r2SCAN run on V2MnRu [No. 123] finished: average volume per atom = 13.3 A^3/atom